Calculated properties

- rutile MoO$_{2}$, O 1s photoelectron line: r2SCAN+U binding energy E$_{B}$ (E$_{F}$ = 0) 529.27 eV
- RhSn (No. 198), temp. 300 K: r2SCAN cubic-to-harmonic force ratio in percent at classical thermal displacements 18, 4ph percentage of the scattering rate of heat-carrying modes 8, percentage of lattice thermal conductivity from wave-like tunnelling 5